DFT results

1. Cu₂SrSnSe₄ (space group I4̄2m): HSE computed direct gap E_g,dir 1.657 eV
2. Sr₃Zn₄Si₂ (space group C2/m): WC near-Fermi-level density of states (DOS, window half-width ≈ 0.2 eV) 0.405 states/eV per atom